Simulation summary

With r2SCAN, we obtain for a Zn atom (bonded to 4 O; 2.88 Å from the defect) at interstitial H (charge +1; as a hydroxyl; nearest metals Ga at 2.4 Å, In at 2.7 Å, Ga at 2.8 Å, Zn at 2.9 Å and Ga at 2.9 Å) in InGaZnO4 (amorphous, low density, 5.53 g/cm³) (remark: not checked against measurements; a learned potential made the glass; without the cell's charged background, about 0.2 eV higher per unit of positive charge; with the core hole its sign may differ) an initial-state Zn 1s binding-energy shift (relative to its element's mean in the defect-free film) of -0.12 eV and an initial-state Zn 1s binding-energy shift (relative to the same atom without the defect) of 0.15 eV.
With r2SCAN, we obtain for a Zn atom (neighbours O at 1.83, 1.87, 1.96 and 2.31 Å; nearest metal Zn at 2.80 Å; 2.4 Å from the defect) at interstitial H (charge +1; as a hydroxyl; nearest metals Zn at 2.4 Å, Ga at 2.5 Å, In at 2.7 Å, Zn at 2.8 Å and Ga at 3.1 Å) in amorphous In-Ga-Zn oxide (In:Ga:Zn = 2:1:1) (remark: not checked against measurements; a learned potential made the glass; without the cell's charged background, about 0.2 eV higher per unit of positive charge; with the core hole its sign may differ) an initial-state Zn 1s binding-energy shift (relative to its element's mean in the defect-free film) of 0.34 eV and an initial-state Zn 1s binding-energy shift (relative to the same atom without the defect) of 0.45 eV.
Calculations on a Zn atom (bonded to 4 O; 3.80 Å from the defect) at an O vacancy holding one H (charge -1; as H on metal; the missing O was bonded to 3 In and 1 Ga; nearest metals In at 2.2 Å, In at 2.2 Å, Ga at 2.6 Å, In at 2.9 Å and In at 3.0 Å) in amorphous multicomponent oxide with In, Ga and Zn cations in a mole ratio of 4:1:1 with r2SCAN (remark: not checked against measurements; a learned potential made the glass; metals trap two of the electrons, and in HSE06 such forms are almost never as stable as charge +1; includes a lasting rearrangement of the glass; without the cell's charged background, about 0.2 eV higher per unit of positive charge; with the core hole its sign may differ) yield an initial-state Zn 1s binding-energy shift (relative to its element's mean in the defect-free film) of 0.33 eV and an initial-state Zn 1s binding-energy shift (relative to the same atom without the defect) of 0.07 eV.
With r2SCAN, we obtain for a Zn atom (bonded to 4 O; 3.61 Å from the defect) at interstitial H (charge -1; as H on metal; nearest metals Ga at 1.5 Å, Zn at 2.5 Å, In at 2.5 Å, Ga at 3.0 Å and Zn at 3.4 Å) in amorphous multicomponent oxide with In, Ga and Zn cations in a mole ratio of 1:3:2 (remark: not checked against measurements; a learned potential made the glass; usually not the lowest form at this charge; without the cell's charged background, about 0.2 eV higher per unit of positive charge; with the core hole its sign may differ) an initial-state Zn 1s binding-energy shift (relative to its element's mean in the defect-free film) of -0.13 eV and an initial-state Zn 1s binding-energy shift (relative to the same atom without the defect) of -0.02 eV.
Calculations on a Zn atom (bonded to 4 O; 3.02 Å from the defect) at an O vacancy (charge 0; the missing O was bonded to 1 In and 3 Zn; nearest metals Zn at 1.7 Å, In at 1.9 Å, Zn at 1.9 Å, Zn at 2.2 Å and Zn at 3.0 Å) in amorphous oxide of In and Zn in the atomic ratio 1:3 with r2SCAN (remark: not checked against measurements; a learned potential made the glass; it may ionize in a larger cell; with the core hole its sign may differ) yield an initial-state Zn 1s binding-energy shift (relative to its element's mean in the defect-free film) of 0.03 eV and an initial-state Zn 1s binding-energy shift (relative to the same atom without the defect) of -0.07 eV.
With r2SCAN, we obtain for a Zn atom (bonded to 4 O; 3.68 Å from the defect) at an O vacancy holding two H (charge 0; as two H on metals; the missing O was bonded to 1 In and 3 Zn; nearest metals Zn at 1.9 Å, Zn at 2.1 Å, Zn at 2.3 Å, In at 2.6 Å and Zn at 3.1 Å) in amorphous multicomponent oxide with In, Ga and Zn cations in a mole ratio of 1:1:4 (remark: not checked against measurements; a learned potential made the glass; with the core hole its sign may differ) an initial-state Zn 1s binding-energy shift (relative to its element's mean in the defect-free film) of 0.12 eV and an initial-state Zn 1s binding-energy shift (relative to the same atom without the defect) of 0.06 eV.
Calculations on a Zn atom (bonded to 4 O; 3.97 Å from the defect) at an O vacancy holding one H (charge +1; as H on metal; the missing O was bonded to 1 Ga and 3 Zn; nearest metals Ga at 1.7 Å, Zn at 2.1 Å, Zn at 2.4 Å, Zn at 2.8 Å and Zn at 3.3 Å) in amorphous multicomponent oxide with In, Ga and Zn cations in a mole ratio of 1:3:6 with r2SCAN (remark: not checked against measurements; a learned potential made the glass; without the cell's charged background, about 0.2 eV higher per unit of positive charge; with the core hole its sign may differ) yield an initial-state Zn 1s binding-energy shift (relative to its element's mean in the defect-free film) of 0.36 eV and an initial-state Zn 1s binding-energy shift (relative to the same atom without the defect) of -0.01 eV.
With r2SCAN, we obtain for a Zn atom (bonded to 4 O; 2.96 Å from the defect) at interstitial H (charge +1; as a hydroxyl; nearest metals Zn at 2.4 Å, In at 2.7 Å, Ga at 2.8 Å, In at 2.8 Å and Zn at 3.0 Å) in amorphous In-Ga-Zn oxide (In:Ga:Zn = 5:1:3) (remark: not checked against measurements; a learned potential made the glass; without the cell's charged background, about 0.2 eV higher per unit of positive charge; with the core hole its sign may differ) an initial-state Zn 1s binding-energy shift (relative to its element's mean in the defect-free film) of 0.37 eV and an initial-state Zn 1s binding-energy shift (relative to the same atom without the defect) of 0.27 eV.
With r2SCAN, we obtain for a Zn atom (with a share of the trapped electrons; neighbours O at 1.94, 2.02 and 2.02 Å; nearest metal In at 2.66 Å; 1.62 Å from the defect) at an O vacancy (charge 0; the missing O was bonded to 1 In, 1 Ga and 2 Zn; nearest metals Zn at 1.6 Å, In at 1.9 Å, Zn at 2.3 Å, Ga at 2.5 Å and Zn at 3.2 Å) in amorphous In-Ga-Zn oxide (In:Ga:Zn = 1:1:2) (remark: not checked against measurements; a learned potential made the glass; it may ionize in a larger cell; includes a lasting rearrangement of the glass; with the core hole its sign may differ) an initial-state Zn 1s binding-energy shift (relative to its element's mean in the defect-free film) of 0.45 eV and an initial-state Zn 1s binding-energy shift (relative to the same atom without the defect) of 0.27 eV.
Calculations on a Zn atom (bonded to 5 O; 3.58 Å from the defect) at interstitial H (charge -1; as H on metal; nearest metals Zn at 1.6 Å, Zn at 1.7 Å, Ga at 2.8 Å, Zn at 3.3 Å and Ga at 3.3 Å) in amorphous multicomponent oxide with In, Ga and Zn cations in a mole ratio of 2:1:2 with r2SCAN (remark: not checked against measurements; a learned potential made the glass; usually not the lowest form at this charge; without the cell's charged background, about 0.2 eV higher per unit of positive charge; with the core hole its sign may differ) yield an initial-state Zn 1s binding-energy shift (relative to its element's mean in the defect-free film) of 0.01 eV and an initial-state Zn 1s binding-energy shift (relative to the same atom without the defect) of -0.10 eV.
With r2SCAN, we obtain for a Zn atom (bonded to 4 O; 3.42 Å from the defect) at interstitial H (charge -1; as H on metal; nearest metals Zn at 1.6 Å, Zn at 1.9 Å, Zn at 2.1 Å, Zn at 2.3 Å and Zn at 3.0 Å) in amorphous multicomponent oxide with In, Ga and Zn cations in a mole ratio of 2:1:3 (remark: not checked against measurements; a learned potential made the glass; usually not the lowest form at this charge; without the cell's charged background, about 0.2 eV higher per unit of positive charge; with the core hole its sign may differ) an initial-state Zn 1s binding-energy shift (relative to its element's mean in the defect-free film) of -0.10 eV and an initial-state Zn 1s binding-energy shift (relative to the same atom without the defect) of -0.02 eV.
Calculations on a Zn atom (bonded to 4 O; 3.13 Å from the defect) at interstitial H (charge +1; as a hydroxyl; nearest metals Zn at 2.4 Å, Zn at 2.5 Å, In at 2.6 Å, In at 2.7 Å and In at 2.9 Å) in amorphous oxide of In and Zn in the atomic ratio 2:1 with r2SCAN (remark: not checked against measurements; a learned potential made the glass; without the cell's charged background, about 0.2 eV higher per unit of positive charge; with the core hole its sign may differ) yield an initial-state Zn 1s binding-energy shift (relative to its element's mean in the defect-free film) of -0.03 eV and an initial-state Zn 1s binding-energy shift (relative to the same atom without the defect) of 0.03 eV.
Calculations on a Zn atom (bonded to 4 O; 3.92 Å from the defect) at an O vacancy holding two H (charge +2; as one H on metal and a hydroxyl; the missing O was bonded to 3 In; nearest metals In at 2.1 Å, In at 2.2 Å, In at 2.9 Å, Zn at 3.5 Å and In at 3.6 Å) in amorphous oxide of In and Zn in the atomic ratio 1:5 with r2SCAN (remark: not checked against measurements; a learned potential made the glass; without the cell's charged background, about 0.2 eV higher per unit of positive charge; with the core hole its sign may differ) yield an initial-state Zn 1s binding-energy shift (relative to its element's mean in the defect-free film) of 0.82 eV and an initial-state Zn 1s binding-energy shift (relative to the same atom without the defect) of 0.24 eV.
With r2SCAN, we obtain for a Zn atom (bonded to 5 O; 3.47 Å from the defect) at an O vacancy (charge +2; the missing O was bonded to 2 In and 1 Ga; nearest metals Ga at 2.4 Å, In at 2.6 Å, Ga at 3.2 Å, In at 3.3 Å and Zn at 3.4 Å) in amorphous multicomponent oxide with In, Ga and Zn cations in a mole ratio of 3:1:2 (remark: not checked against measurements; a learned potential made the glass; without the cell's charged background, about 0.2 eV higher per unit of positive charge; with the core hole its sign may differ) an initial-state Zn 1s binding-energy shift (relative to its element's mean in the defect-free film) of 0.06 eV and an initial-state Zn 1s binding-energy shift (relative to the same atom without the defect) of 0.17 eV.
Calculations on a Zn atom (bonded to 4 O; to 5 O without the defect; 3.05 Å from the defect) at interstitial H (charge -1; as a hydroxyl; nearest metals Ga at 2.4 Å, In at 2.5 Å, Ga at 2.8 Å, Ga at 2.9 Å and In at 3.0 Å) in amorphous In-Ga-Zn oxide (In:Ga:Zn = 1:2:1) with r2SCAN (remark: not checked against measurements; a learned potential made the glass; it may ionize in a larger cell; metals trap two of the electrons, and in HSE06 such forms are almost never as stable as charge +1; includes a lasting rearrangement of the glass; without the cell's charged background, about 0.2 eV higher per unit of positive charge; with the core hole its sign may differ) yield an initial-state Zn 1s binding-energy shift (relative to its element's mean in the defect-free film) of 0.41 eV and an initial-state Zn 1s binding-energy shift (relative to the same atom without the defect) of 0.29 eV.
With r2SCAN, we obtain for a Zn atom (bonded to 5 O; 3.49 Å from the defect) at an O vacancy holding one H (charge +1; as H on metal; the missing O was bonded to 1 In, 1 Ga and 2 Zn; nearest metals Zn at 1.9 Å, In at 2.0 Å, Ga at 2.9 Å, Zn at 3.5 Å and Zn at 3.6 Å) in amorphous In-Ga-Zn oxide (In:Ga:Zn = 5:1:6) (remark: not checked against measurements; a learned potential made the glass; includes a lasting rearrangement of the glass; without the cell's charged background, about 0.2 eV higher per unit of positive charge; with the core hole its sign may differ) an initial-state Zn 1s binding-energy shift (relative to its element's mean in the defect-free film) of 0.03 eV and an initial-state Zn 1s binding-energy shift (relative to the same atom without the defect) of 0.07 eV.
Calculations on a Zn atom (bonded to 4 O; 3.20 Å from the defect) at an O vacancy (charge +2; the missing O was bonded to 2 In and 2 Zn; nearest metals Zn at 2.1 Å, In at 2.3 Å, In at 2.5 Å, Zn at 3.0 Å and Zn at 3.1 Å) in amorphous In-Zn oxide (In:Zn = 1:1) with r2SCAN (remark: not checked against measurements; a learned potential made the glass; without the cell's charged background, about 0.2 eV higher per unit of positive charge; with the core hole its sign may differ) yield an initial-state Zn 1s binding-energy shift (relative to its element's mean in the defect-free film) of 0.08 eV and an initial-state Zn 1s binding-energy shift (relative to the same atom without the defect) of 0.01 eV.